First-principles data

At the harmonic transition-state theory on rev-vdW-DF2 level, the reaction Mo((CH3)3CN)2(N(CH3)2)2* → Mo((CH3)3CN)(N(CH3)2)2* + (CH3)3CN* on Mo(110) precovered with 9.1 NH per nm² (1.75 nm² cell) (remark: this method missed its lab check on clean surfaces' barriers; it may split as it lands; the layer rearranges into a higher form than its reference, and a lower one may exist; may be too fast, as any rise to the separated fragments isn't counted) shows a log10 of the forward rate constant in s⁻¹ (200 °C) of -9.2, a log10 of the forward rate constant in s⁻¹ (300 °C) of -6.6 and a log10 of the forward rate constant in s⁻¹ (400 °C) of -4.8.
At the DD-PBE0 + transition-state theory with r2SCAN prefactors level, an interstitial H2 molecule in amorphous In-Ga-Zn oxide (In:Ga:Zn = 5:1:6) (mean over sites beside voids) (remark: a learned potential made the glass; not checked against measurements) shows a log10 of the lowest-barrier hop's rate per second (charge 0, from H2 to one H on metal and a hydroxyl, at 100 °C) of 7.4, a log10 of the lowest-barrier hop's rate per second (charge 0, from H2 to one H on metal and a hydroxyl, at 250 °C) of 8.7 and a log10 of the lowest-barrier hop's rate per second (charge 0, from H2 to one H on metal and a hydroxyl, at 400 °C) of 9.5.
At the optB88-vdW//rev-vdW-DF2 level, the reaction SiOCH(CH2N(CH3)2)(CH3)* → dmap* + Si* on Ni/Si-terminated NiSi(111) (dmap: 1-dimethylamino-2-propoxide) (remark: the same calculation in rev-vdW-DF2 missed its lab check; a lower path, on which other bonds change too, may exist; a much lower path may exist) shows an activation barrier from the adsorbed reactant of 1.09 eV.
At the r²SCAN level, an O$_2$_i molecule in a-In-Ga-Zn-O at an In:Ga:Zn atomic ratio of 4:2:3 (at a site beside a void where it rests at charge 0 as a triplet O2 molecule, with O bonded to In at 2.51 Å, In at 2.64 Å, and O bonded to no metal) (remark: a learned potential made the glass; not checked against measurements, and a related check on crystals missed; one site in one model) shows a transition level below conduction band (0/-2) of 0.24 eV, a transition level below conduction band (0/-1) of 0.48 eV and a transition level below conduction band (-1/-2) of 0.01 eV.